Calculated properties

Within r2SCAN+rVV10//rev-vdW-DF2, the reaction Ru(chd)(CO)3* → Ru(CO)3* + chd* on Ru(0001) precovered with 3.8 CO per nm² (1.59 nm² cell, chd: 1,3-cyclohexadiene) (remark: the same calculation in rev-vdW-DF2 missed its lab check on clean surfaces' barriers; only an estimate, as no saddle converged) is found to have an activation barrier from the adsorbed reactant of 1.65 eV and an energy of the transition state relative to the gas-phase reactant of -2.78 eV.